Simulation summary

With the study of doping limits (r²SCAN, against HSE06's band edges), we obtain for In2Ge2O7 (space group Fd-3m) a p-type doping limit above the valence-band top of 1.53 eV and a n-type doping limit below the conduction-band bottom of -0.89 eV. With the study of doping limits (r²SCAN, against HSE06's band edges), we obtain for Ba3Cu2Sc2O5Se2 (space group I4/mmm) a p-type doping limit above the valence-band top of -0.76 eV and a n-type doping limit below the conduction-band bottom of 2.17 eV. Calculations on AlSb2 (space group Cmc21) with the study of doping limits (r²SCAN+rVV10, against HSE06's band edges) yield a p-type doping limit above the valence-band top of -0.29 eV, a n-type doping limit below the conduction-band bottom of -0.10 eV and a lower doping limit of -0.29 eV. With the study of doping limits (r²SCAN+rVV10, against HSE06's band edges), we obtain for ZrTiSn2O6 (space group R3) a p-type doping limit above the valence-band top of 0.43 eV. With the study of doping limits (r²SCAN, against HSE06's band edges), we obtain for AlTaO4 (space group I4_1md, #109) a p-type doping limit above the valence-band top of 1.69 eV and a n-type doping limit below the conduction-band bottom of 0.30 eV. Calculations on NaCu3Sn2O6 (space group C2/m) with the study of doping limits (r²SCAN, against HSE06's band edges) yield a p-type doping limit above the valence-band top of -0.30 eV and a n-type doping limit below the conduction-band bottom of -0.16 eV. With the study of doping limits (r²SCAN, against HSE06's band edges), we obtain for wurtzite GaAs (space group P63mc) a p-type doping limit above the valence-band top of -0.99 eV and a n-type doping limit below the conduction-band bottom of -0.25 eV. With the study of doping limits (r²SCAN, against HSE06's band edges), we obtain for In7Ga5O18 (space group P-62m, #189) a p-type doping limit above the valence-band top of 1.33 eV and a n-type doping limit below the conduction-band bottom of -1.69 eV. With the study of doping limits (r²SCAN, against HSE06's band edges), we obtain for Si3As4 (space group P-43m) a p-type doping limit above the valence-band top of -0.12 eV and a n-type doping limit below the conduction-band bottom of -0.80 eV. Calculations on cubic Ca2Si with the study of doping limits (r²SCAN, against HSE06's band edges) yield a p-type doping limit above the valence-band top of 0.53 eV and a n-type doping limit below the conduction-band bottom of -1.13 eV. Calculations on Rb27Li5Si32 (space group P1) with the study of doping limits (r²SCAN, against HSE06's band edges) yield a p-type doping limit above the valence-band top of 0.66 eV, a n-type doping limit below the conduction-band bottom of 0.85 eV and a lower doping limit of 0.66 eV. Calculations on BaCaAu4O8 (space group I-4, #82) with the study of doping limits (r²SCAN, against HSE06's band edges) yield a p-type doping limit above the valence-band top of -0.76 eV and a n-type doping limit below the conduction-band bottom of 0.15 eV. Calculations on BaSrO2 (space group P4/mmm, #123) with the study of doping limits (r²SCAN, against HSE06's band edges) yield a p-type doping limit above the valence-band top of 0.17 eV and a n-type doping limit below the conduction-band bottom of 0.23 eV. Calculations on PtSc6Cl10 (space group P-1, #2) with the study of doping limits (r²SCAN, against HSE06's band edges) yield a p-type doping limit above the valence-band top of -0.72 eV and a n-type doping limit below the conduction-band bottom of -0.06 eV. With the study of doping limits (r²SCAN+rVV10, against HSE06's band edges), we obtain for SrY2Se4 (space group Pnma, #62) a p-type doping limit above the valence-band top of -0.09 eV, a n-type doping limit below the conduction-band bottom of -0.52 eV and a higher doping limit of -0.09 eV. With the study of doping limits (r²SCAN, against HSE06's band edges), we obtain for Na5IO6 (space group C2/m) a p-type doping limit above the valence-band top of 0.80 eV and a n-type doping limit below the conduction-band bottom of -0.27 eV.